{"compound": "VWMoSi₆", "space_group": "Fmm2, No. 42", "system": "(1 0 0) surface, 9.0 Å film", "method": "DFT-PBEsol", "work function [eV]": 4.31}
{"compound": "Ge₅As₃", "space_group": "Pm3̄m, No. 221", "system": "neutral As-on-Ge antisite (next to 6 Ge), 32-atom cell, Ge-rich", "method": "TPSS", "remark": "doubtful: it includes the strain energy of another functional's geometry", "formation energy [eV]": -0.59}
{"compound": "YInP₂", "space_group": "R3̄m, No. 166", "system": "(112̄0) surface, 8.0 Å film", "method": "DFT-PBE", "mean distance to the nearest neighbour [Å]": 2.619, "distance between the film's outermost nuclei [Å]": 6.474, "shortest distance between two atoms [Å]": 2.565}
{"compound": "IrNiGaBi", "space_group": "Pmn21", "method": "r2SCAN+rVV10", "density of states within about 0.2 eV of the Fermi level [states/eV per atom]": 0.487}
{"compound": "Si₅C", "space_group": "Imm2, No. 44", "system": "(1 0 0) surface, 3.5 Å film", "method": "PET-OMat-S (machine-learned potential)", "surface energy [J/m2]": 1.04}
{"compound": "Na4HgP2", "space_group": "R-3m", "system": "As substituting for P, 1 in 8", "method": "PET-OMat-S (machine-learned potential)", "substitution energy [eV]": -0.10}
{"compound": "TaWO₄", "space_group": "Cmmm, No. 65", "method": "WC", "density of states within about 0.4 eV of the Fermi level [states/eV per atom]": 0.433}
{"compound": "Mn₃Ge", "space_group": "P6₃/mmc, No. 194", "method": "DFT-PBE", "lattice constant a [Å]": 5.159, "lattice constant c [Å]": 4.174, "experiment": "a = 5.36, c = 4.32 Å (hexagonal DO19)"}